Simulation summary

- BeTe [F4̄3m, cubic], [110] tensile deformation with full transverse and shear relaxation: DFT-r2SCAN length of the most stretched Be–Te bond at 0% tensile strain 2.452 Å, length of the most stretched Be–Te bond at 1% tensile strain 2.462 Å, length of the most stretched Be–Te bond at 2.5% tensile strain 2.477 Å, length of the most stretched Be–Te bond at 5% tensile strain 2.503 Å, length of the most stretched Be–Te bond at 7.5% tensile strain 2.532 Å, length of the most stretched Be–Te bond at 10% tensile strain 2.562 Å